Computed values

At the mBJ level, ordered CdSe<sub>0.25</sub>Te<sub>0.75</sub> (space group Cm) ((100) plane strained biaxially by +2.4%) shows an electron effective mass of 0.16 m_e.

At the rVV10 level, PbZnS<sub>2</sub> (space group P6<sub>3</sub>mc) shows an electron effective mass of 0.31 m_e.

At the DFT-PBE level, Cd<sub>2</sub>HgS<sub>2</sub>Se (space group P3m1) (external pressure of 2 GPa) (remark: doubtful: the gap is so narrow that the bands may be inverted) shows an electron effective mass of 0.04 m_e.

At the rev-vdW-DF2 level, Mo3WTe8 (space group Imm2) (+2% biaxial strain in the (010) plane) (remark: doubtful) shows an electron effective mass of 0.80 m_e.

As measured, MoS2 (P63/mmc) has an electron mass of 0.85 m_e (approximate, electron-doped surface layer, density of order 1e13 cm-2, ARPES). At the PBE+D3(BJ) level, 3R-MoS2 (space group R3m) (+2.25% shear strain between [0001] and [11-20]) (remark: doubtful: the result may have an error that comes from the set-up or the analysis) shows an electron effective mass of 0.62 m_e.

At the rVV10 level, ScSnGeSbSe<sub>5</sub> (space group P3m1) ((0001) plane strained biaxially by -1%) shows an electron effective mass of 0.55 m_e.

According to DFT-PBEsol, LaBiAl2O6 (space group P42/mcm) has an electron effective mass of 0.46 m_e.

According to MS2, ordered Si<sub>0.5</sub>Ge<sub>0.5</sub>O<sub>2</sub> (space group F-43m) has an electron effective mass of 0.46 m_e.

At the DFT-PBE level, GaAl<sub>2</sub>PAs<sub>2</sub> (space group Cm) ((001) plane strained biaxially by -1.5%) shows an electron effective mass of 0.35 m_e.

According to DFT-PBE, ordered Sc<sub>0.5</sub>In<sub>0.5</sub>N (space group R-3m) has an electron effective mass of 0.41 m_e.

At the DFT-PBEsol level, ordered Ga<sub>0.5</sub>Al<sub>0.5</sub>Sb (space group Pmc2<sub>1</sub>) (remark: doubtful) shows an electron effective mass of 0.13 m_e.

At the DFT-PBE level, Al<sub>4</sub>As<sub>3</sub>PO<sub>16</sub> (space group I-4) (uniaxially strained by -3% along [001]) shows an electron effective mass of 0.65 m_e.

At the DFT-PBE level, YZnGaO<sub>4</sub> (space group R3m) shows an electron effective mass of 0.34 m_e.

At the DFT-PBEsol level, Sr<sub>2</sub>HfSnO<sub>6</sub> (space group I4/m) shows an electron effective mass of 0.38 m_e.

According to rev-vdW-DF2, ordered HfS<sub>0.5</sub>Se<sub>1.5</sub> (space group P3m1) has an electron effective mass of 0.49 m_e.

According to DFT-PBEsol, AgCd2AlS4 (space group Pmn21) has an electron effective mass of 0.17 m_e.

According to DFT-r2SCAN, Li<sub>2</sub>BaTa<sub>2</sub>O<sub>7</sub> (space group I4/mmm) (uniaxially strained by -1.5% along [110]) has an electron effective mass of 0.45 m_e.

According to DFT-PBE, RbTlSnF6 (space group P3m1) (remark: doubtful) has an electron effective mass of 1.12 m_e.

At the PW91 level, LaZnPO (space group P4/nmm) shows an electron effective mass of 0.25 m_e.

According to DFT-PBE, CdZnPbGeO<sub>6</sub> (space group R3) has an electron effective mass of 0.14 m_e.

According to DFT (LDA), Cd<sub>4</sub>Zn<sub>2</sub>SSe<sub>5</sub> (space group P3m1) has an electron effective mass of 0.05 m_e.

According to BLYP+D3(BJ), Ga3Al2N5 (space group R3m) (-0.75% biaxial strain in the (0001) plane) has an electron effective mass of 0.24 m_e.

At the DFT-PBE level, Na<sub>3</sub>SbSeS<sub>3</sub> (space group R3m) ((0001) plane strained biaxially by -0.75%) (remark: doubtful) shows an electron effective mass of 0.80 m_e.

At the DFT-r2SCAN level, K3TaNb2O9 (space group Cm) shows an electron effective mass of 0.54 m_e.

At the DFT-r2SCAN level, CTiO<sub>4</sub> (space group F-43m) shows an electron effective mass of 2.63 m_e.

According to DFT-PBE, Y<sub>2</sub>HfTiO<sub>7</sub> (space group Cm) (external pressure of 5 GPa) has an electron effective mass of 2.56 m_e.

At the revPBE+D3(BJ) level, AgBiSeTe (space group R3m) ((11-20) plane strained biaxially by -2.4%) (remark: doubtful: the k-points may have missed a band edge, or a crossing of bands) shows an electron effective mass of 0.36 m_e.

According to DFT-PBEsol, ScZnAlO<sub>4</sub> (space group R3m) ((0001) plane strained biaxially by -2.4%) has an electron effective mass of 0.42 m_e.

As measured, unstrained BaTiO3 (P4mm) has an electron mass of 6.5 m_e. According to DFT-PBE, tetragonal perovskite BTO (uniaxially strained by -4.5% along [001]) has an electron effective mass of 0.63 m_e.

According to DFT-r2SCAN, KLiN2Sn (space group #115) ((100) in-plane biaxial strain of +1%) has an electron effective mass of 0.21 m_e.

According to DFT-r2SCAN, ZnHfO<sub>3</sub> (space group R3c) has an electron effective mass of 0.41 m_e.

According to DFT-PBE, Ba<sub>2</sub>ZrTiO<sub>6</sub> (space group P4mm) ((001) plane strained biaxially by -2%) has an electron effective mass of 0.65 m_e.